At the rev-vdW-DF2 level, cyclo[C(C(CH2)2)CH(O)CHC(C)CHCH](ads) on Ru(0001) shows a shortest interfacial C–Ru bond, adsorbate C to surface Ru of 1.97 angstrom, a shortest interfacial O–Ru bond, adsorbate O to surface Ru of 1.99 angstrom, a length of the longest C-C bond within the adsorbed species of 1.54 angstrom and an intramolecular C–O bond length of the adsorbed species of 1.41 angstrom.